| Formula | Symmetry | Case | Functional | Result |
|---|---|---|---|---|
| PdTeI | No. 131 | (001) face, 5.6 Å thick film | r2SCAN | near-Fermi-level density of states (DOS, window half-width ≈ 0.2 eV) 0.661 states/eV per atom |
| VRu2Zn intermetallic | No. 123 | - | r2SCAN+SOC | near-Fermi-level density of states (DOS, window half-width ≈ 0.4 eV) 0.655 states/eV per atom |